{"formula": "gas-phase dissociative ionization e⁻ + InMe(dmp) → In(dmp)⁺ + CH3 + 2 e⁻", "case": "dmp: 3-dimethylaminopropyl", "xc": "r2SCAN-D4//ωB97X-D3(BJ)", "remark": "not checked against measurements", "reaction threshold energy from thermochemistry at 0 K [eV]": 7.36}
{"formula": "a-Ta₂O₅ (4.7 OH/nm²)", "case": "reaction C6H6N* + H2O → aniline + OH* at a full inhibitor layer of aniline (bound by aniline + OH* → C6H6N* + H2O; 3.9 per nm²), supercell area of 1.27 nm²", "xc": "r2SCAN+rVV10", "remark": "this method missed its lab check on layers' densities and losses; one patch of a glass that a learned potential made; the slab has a lower form", "E_TS − E_IS, with the adsorbed state as initial state (IS) [eV]": 0.60, "ΔE_TS (vs. separated reactants) [eV]": -0.31, "ΔE_r for forming the adsorbed products from the non-interacting reactants [eV]": -1.32, "ΔE_rxn (separated reactants → separated products) [eV]": 0.04, "E_des of the gaseous product [eV]": 1.36}
{"formula": "alpha-quartz SiO2", "sg": "P3221", "case": "Ge on Si's site next to N on O's site, charge +1, spin 1, about C1 symmetry, nucleus: O with 1 Si at 1.63 Å and 1 Ge at 1.71 Å, 2.7 Å from the atom with the most spin", "xc": "r2SCAN on HSE06 geometries", "remark": "in a test radical the isotropic part was over 25% off the all-electron value", "isotropic part of the ¹⁷O hyperfine tensor [MHz]": -8.96, "¹⁷O dipolar hyperfine coupling T (A∥ = a_iso + 2T) [MHz]": -3.46}
{"formula": "oxygen vacancy in amorphous InGaZnO₄ (cooling rate 270 K/ps)", "case": "model 6 (168 atoms/cell)", "xc": "HSE06 (relaxed in HSE06)", "remark": "a learned potential made the glass; not checked against measurements", "minimax barrier for long-range diffusion starting at the lowest-energy site, charge state +2 [eV]": 1.28}
{"formula": "Mo(110) surface with a 1/2 ML (2×1) oxygen overlayer in threefold sites", "case": "C atom (in C2H6N; bonded to 3 H and N; C-N 1.46 Å) of reacted Ta(NMe2)5 (split into C8H24N4Ta (on Mo and O) and C2H6N (on Mo)), surface coverage 0.89 nm⁻²", "xc": "PBEsol ΔSCF on r2SCAN+rVV10 geometries", "remark": "not checked against measurements; other products may be lower", "C 1s binding energy plus the adsorbate-free surface's work function, minus the 1s binding energy of C bonded to 3 H and N in gas-phase Ta(NMe2)5 [eV]": -0.17}
{"formula": "reaction RhCp(CO)2* → Rh(CO)2* + (Cp)* on Rh(111) precovered with 1.9 (Cp) per nm²", "case": "A = 1.57 nm²", "xc": "r2SCAN+rVV10//rev-vdW-DF2", "remark": "the same calculation in rev-vdW-DF2 missed its lab check on clean surfaces' barriers; DFT didn't follow the whole path; the slab's lower magnetic state isn't used; the clean surface's value is doubtful; it binds differently on the clean surface", "TS energy shift, covered minus clean surface, gas-referenced [eV]": 0.39}
{"formula": "reaction Ti(cyclo[CCHCHCHCH])(CH3)2(Cp)* → Ti(CH3)2(Cp)* + cyclo[CCHCHCHCH]* on Si-terminated C54-TiSi2(111)", "xc": "harmonic transition-state theory on r2SCAN+rVV10//rev-vdW-DF2", "remark": "the same calculation in rev-vdW-DF2 missed its lab check on barriers; the surface itself rearranges; the path may rise further; only an estimate, as no saddle converged", "log10 of the site-normalized backward rate constant in s⁻¹ at unit coverages, 300 °C": 8.7}
{"formula": "alpha-Al2O3", "sg": "R-3c", "case": "interstitial Fe, charge 0, spin 1, about S6 symmetry, nucleus: O with 4 Al at 1.85 to 2.05 Å and 1 Fe at 2.13 Å, 2.13 Å from the atom with the most spin, mean of 6 alike", "xc": "DD-PBE0 on HSE06 geometries", "remark": "the sign means little, as η is near 1", "¹⁷O C_Q [MHz]": 1.40}
{"formula": "gas-phase dissociative electron attachment e⁻ + MoOCl(NEtMe) → MoCl(NEtMe) + O⁻", "xc": "B2GP-PLYP-D3(BJ)//ωB97X-D3(BJ)", "remark": "not checked against measurements; a ground state's spin is unsure", "reaction threshold energy from thermochemistry at 0 K [eV]": 5.39}
{"formula": "a shorted capacitor of wurtzite Zn0.67Mg0.33O (0001) between Ti-ended TiN(111) electrodes", "case": "8 cation planes thick, ordered alloy with zigzag chains of the rarer cation, rock-salt TiN strained to fit the film, single domain", "xc": "LDA on r2SCAN+rVV10 geometries", "remark": "the same calculation in HSE06 missed its lab check; the electrode is strained by up to 6.1%; an interface reacted; carriers spilled into the film in r2SCAN+rVV10, so barriers and fields reflect a pinned band edge, not the interface", "n-type SBH (polarization away from the interface) [eV]": -1.19, "electron Schottky barrier height with polarization pointing toward the interface [eV]": 0.04, "Schottky barrier for holes Φ_Bp (P away from the contact) [eV]": 2.82, "hole Schottky barrier height with polarization pointing toward the interface [eV]": 1.59}
{"formula": "monoclinic HfO2", "sg": "P21/c", "case": "C on O's site next to W on Hf's site, charge -1, at a 4-fold site of O, C1 symmetry, local vibrational mode: the only one, mainly a stretch of W-C", "xc": "r2SCAN", "remark": "its lab check passed, but had no case like this", "mode frequency (harmonic) [cm⁻¹]": 981, "vibrational frequency in the harmonic approximation with the defect's C labelled as ¹³C rather than ¹²C [cm⁻¹]": 947}
{"formula": "gas-phase dissociative electron attachment e⁻ + SiF3(NHtBu) → SiF2(NHtBu) + F⁻", "xc": "B2GP-PLYP-D3(BJ)//ωB97X-D3(BJ)", "remark": "not checked against measurements", "reaction threshold energy from thermochemistry at 0 K [eV]": 3.62}
{"formula": "Al_Hf–V_O pair at the 180° domain wall lying in the (010) plane of the polar o-phase (Pca2₁) of Hf₀.₅Zr₀.₅O₂", "case": "tetragonal displacement pattern kept, polar layers unshifted, cations ordered on alternate (001) planes, +1 charge state, defect at (x, y, z) = (0, 0, 0) and (0.25, -0.25, 0.25) of the nonpolar parent cell, 3-fold O site, areal defect density 1/(53 Å²) on the wall", "xc": "LDA on r2SCAN+rVV10 geometries", "remark": "not checked against measurements; the defect partly reverses its neighbours; uncorrected for its images' field, which can attract the wall", "energy difference between the two domains (absolute value) [eV]": 0.684}
{"formula": "gaseous MoF4", "case": "name: molybdenum tetrafluoride", "xc": "ωB97M-V//ωB97X-D3(BJ)", "energy of the relaxed cation relative to the cation at the neutral geometry [eV]": -0.60, "energy of the optimised anion relative to the vertically formed anion [eV]": -1.93}
{"formula": "initially bare Pt(111), after adsorbing 3.7 Cl per nm²", "case": "0.80 nm² cell", "xc": "r2SCAN+rVV10", "remark": "r2SCAN+rVV10's magnetism here may be an artefact", "Q_Bader (mean, before modification) of surface Pt that ends up bonded to 1 added Cl [e]": -0.05, "mean net atomic charge (Bader) after modification, surface Pt with 1 added Cl neighbors [e]": 0.11, "initial mean bond distance to back-bonded Pt neighbors, intact bonds, for surface Pt that takes up 1 added Cl [Å]": 2.782, "average length of the unbroken Pt–Pt back bonds after surface modification, for surface Pt atoms with 1 added Cl attached [Å]": 2.797}
{"formula": "4H-SiC", "sg": "P63mc", "case": "interstitial C, 4H polytype, charge 0, spin 1, about Cs symmetry, nucleus: Si with 4 C at 1.78 to 1.89 Å, 2.64 Å from the atom with the most spin", "xc": "HSE06", "remark": "the isotropic part lacks core polarization", "²⁹Si isotropic hyperfine coupling constant [MHz]": -52.0, "²⁹Si anisotropic hyperfine parameter b (with A∥ = a + 2b) [MHz]": -4.75}